Simulation summary

short-circuited TiN(111)/Hf₀.₅Zr₀.₅O₂(001)/TiN(111) capacitor with a polar Pca2_1 film and N-terminated electrodes, single-domain ordered alloy with 8 cation layers, abrupt contacts to rock-salt TiN strained to the film's lattice, zero of polarization at cubic fluorite, polarized toward the top contact, where 1/2 O is added per outermost cation
functional: PBEsol on r2SCAN+rVV10 geometries
remark: the same calculation in HSE06 missed its lab check; an electrode reconstructed
electron Schottky barrier height with polarization pointing away from the interface: 1.99 eV
Schottky barrier for electrons ΦBn (P toward the contact): 2.37 eV
hole Schottky barrier height with polarization pointing away from the interface: 2.05 eV
EF − EV at the interface that the polarisation points towards: 1.67 eV

SiO₂(101) (α-cristobalite, 4.9 single silanols/nm²), band of the antisymmetric C-H stretch of CH3 bonded to O (2 modes per cell) at the reacting site after the step O-HfCl3* + MeOH → O-HfCl2(OMe)* + HCl (earlier: HfCl4 binds at O-H and loses Cl as HCl), in-plane cell area of 1.6 nm²
functional: DFT (PBEsol)
remark: such values missed their lab check in r2SCAN+rVV10; the product may have lower forms
intensity-weighted mean harmonic frequency: 3008 cm⁻¹

SiH3N(CH3)2 adsorbed on Si-terminated tetragonal WSi2(112) precovered with 8.0 Cl per nm², 1.24 nm² cell
functional: r2SCAN+rVV10//rev-vdW-DF2
remark: the same calculation in rev-vdW-DF2 missed its lab check on clean surfaces; the surface itself rearranges; the layer has a lower arrangement that the search missed; may include a further rebuilding of the surface
adsorption energy ΔE_ads (exothermic negative): -0.42 eV

phosphorus adatom on palladium (111)
functional: DFT (PBEsol)
remark: the same calculation in r2SCAN+rVV10 missed its lab check on barriers
Ea for hopping along the fast-diffusion direction: 0.292 eV

α-Al₂O₃, Si substitutional on Al neighboring a C substitutional on Al, charge -1, spin 1/2, about C1 symmetry, nucleus: Al with 6 O at 1.83 to 2.10 Å, 3.13 Å from the atom with the most spin
functional: HSE06 hybrid DFT
remark: the isotropic part lacks core polarization
isotropic component of the aluminum-27 hyperfine interaction: 13.3 MHz
²⁷Al anisotropic hyperfine constant b (A∥ = a + 2b): 1.49 MHz

diamond cubic Si [Fd3̄m], substitutional Te dopant neighboring a substitutional C dopant, charge +1, spin 1/2, about C3v symmetry, nucleus: Si with 4 Si at 2.35 to 2.36 Å, 5.51 Å from the atom with the most spin, mean of 3 alike
functional: PBEsol on HSE06 geometries
remark: sensitive to the k-mesh
spin density integrated over the atom's Voronoi cell: 0.011 electrons

Zr [P6₃/mmc], interstitial C, C in its ground-state site, adjacent to 6 Zr, carbon reference state: diamond
functional: PBEsol on rescaled r2SCAN geometries
remark: the same calculation in r2SCAN missed its lab check on heats of solution
solution energy E_sol excluding zero-point energy: -1.69 eV

wurtzite GaN [P63mc], Ca on Ga's site next to F on N's site, charge +1, Cs symmetry, local vibrational mode: the only one, mainly a stretch of Ca-F, in a phonon gap
functional: PBEsol at r2SCAN's lattice
remark: its lab check passed, but had no case like this
harmonic vibrational wavenumber: 397 cm⁻¹

monoclinic Ga₂O₃, Ti substitutional on Ga neighboring a Be substitutional on Ga, charge +1, spin 1/2, on the Ga site with 4 O at a mean 1.84 Å and the Ga site with 6 O at a mean 2.00 Å, about Cs symmetry, nucleus: Be with 4 O at 1.59 to 1.92 Å, part of the defect, 1.92 Å from the atom with the most spin
functional: r2SCAN on HSE06 geometries
⁹Be Fermi contact parameter: 3.02 MHz
dipolar hyperfine coupling constant T of ⁹Be (A∥ = a_iso + 2T): -0.95 MHz
e²qQ/h (⁹Be): 1.07 MHz
spin density integrated over the atom's Voronoi cell: -0.009 electrons

3C-GaP, interstitial H neighboring a N substitutional on P, charge 0, spin 1/2, about C3v symmetry, nucleus: Ga with 4 P at 2.35 to 2.36 Å, 3.7 Å from the atom with the most spin, mean of 3 alike
functional: HSE06 hybrid DFT
remark: the isotropic part lacks core polarization
⁶⁹Ga A-tensor eigenvalue of least magnitude: 107 MHz
middle principal value of A(⁶⁹Ga) by magnitude: 110 MHz
⁶⁹Ga principal hyperfine coupling constant (largest in magnitude): 124 MHz

Th diffusion along the Σ9 (114)[1-10] symmetric tilt grain boundary in fcc Ir
functional: r2SCAN meta-GGA
remark: this method missed its lab check
Em of the Th–vacancy complex on Ir sites, ∥ [11̄0]: 1.99 eV
Em of the Th–vacancy complex on Ir sites, ∥ [221̄]: 4.82 eV

RuO2 [P42/mnm], Ar trapped at a vacancy of Ru, Ar next to 6 O, including the vacancy's formation, Ar taken from Ar gas, removed Ru referred to the pure element
functional: RPBE on rescaled r2SCAN geometries
remark: not checked against measurements; run without spin, though r2SCAN would give the crystal moments
solution energy E_sol excluding zero-point energy: 6.44 eV
heat of solution with the ZPE correction calculated in r2SCAN: 6.49 eV

fluorite-type CoSi2 [Fm-3m], Y on Co's site
functional: DFT (PBEsol)
remark: not checked against measurements
change in defect formation energy at -1.5% volumetric strain under hydrostatic deformation: 385 meV
change in defect formation energy at +1.5% volumetric strain under hydrostatic deformation: -383 meV
E_f(ε) − E_f(0) for biaxial strain ε = -2% in the (001) plane, most favorable orientation: 282 meV
formation enthalpy change with uniaxial loading along [100] to -1% strain, for the preferred defect orientation: 18 meV
formation enthalpy change with uniaxial loading along [100] to +1% strain, for the preferred defect orientation: -94 meV

rutile (TiO₂), W substitutional on Ti, 0 charge state, spin-1, near-Cs symmetry
functional: r2SCAN on HSE06 geometries
total net spin on oxygen atoms: 0.16 electrons
total net spin on titanium atoms: 1.28 electrons
total net spin on tungsten atoms: 0.56 electrons

4H-SiC [P6₃mc], N substitutional on C neighboring a Mg substitutional on Si, minimum-energy configuration at every charge state
functional: HSE06 hybrid DFT
remark: not checked against measurements
V_rel (q = -1, EF = VBM): 4.4 Å³
relaxation volume in charge state -1 with the Fermi level at the conduction band minimum: 4.0 Å³
sensitivity of the defect formation energy to biaxial tensile strain in the (001) plane, charge state -1, electron chemical potential at the VBM: -107 meV/%
rate of change of the formation energy with uniaxial-stress tensile strain along [100], q = -1, Fermi energy at the valence band edge, lowest value over orientations: -48 meV/%
upper limit over orientations of the formation energy vs. tensile strain slope, uniaxial stress along [100], charge -1, Fermi energy at the valence band edge: -31 meV/%

ordered Ga₀.₅Al₀.₅Sb [P4̄m2], S substitutional on Sb, ordered alloy
functional: HSE06 hybrid DFT
remark: spin-orbit coupling matters here, and is left out; a less sure level; may be too deep; this method missed its lab check
(1+/0) level relative to the valence band maximum: 1.06 eV
(1+/0) level's depth below the conduction band minimum: 0.04 eV